DFT results

We ran hybrid DFT (HSE06) on ZnCdSi2P3As (P1) and found that its energy of formation is -0.30 eV/atom.
We ran DFT-PBEsol on NbVN (P4/nmm, No. 129) and found that its elastic constant C33 is 485.8 GPa, its elastic constant C44 is 124.8 GPa, its Drude plasma energy (mean over directions) is 5.492 eV, its Drude plasma energy (in the basal plane) is 6.108 eV, its Drude plasma energy (along c) is 3.983 eV and its resistivity times mean free path, ρλ (mean over directions) is 9.051 10⁻¹⁶ Ω m².
We ran DFT-PBEsol on AgCuGa<sub>2</sub> (I-4m2, No. 119) (remark: doubtful) and found that its resistivity times mean free path, ρλ (along c) is 7.545 10⁻¹⁶ Ω m².
We ran r²SCAN+D3(BJ) on aluminum monotelluride (R3m, No. 160) (at 1.5 GPa) and found that its lattice constant a is 4.035 Å, its lattice constant c is 25.19 Å, its density is 4.336 g/cm³, its mean distance to the nearest neighbour is 2.594 Å, its shortest distance from Al to its first shell of neighbours is 2.535 Å and its longest distance from Al to its first shell of neighbours is 2.653 Å.
When V2CoC (R3m) is calculated with DFT (LDA), the net moment is 0.08 μB/atom.
We ran HISS on MgScS2 (R-3m) and found that its volume is 17.4 Å³/atom.
When vanadium mononitride (I4<sub>1</sub>md, No. 109) is calculated with PBEsol+DMFT, the largest lasting moment of a d shell in the paramagnet is 0.000 μB and the largest instantaneous moment of a d shell is 1.669 μB.
We ran DFT (r2SCAN) on MoS3 (Imma) (-1% biaxial strain in the (001) plane) and found that its density of states within about 0.2 eV of the Fermi level is 0.687 states/eV per atom, its energy relative to the unstrained cell is 2.292 meV/atom and its mean in-plane stress, positive in tension is -1.774 GPa.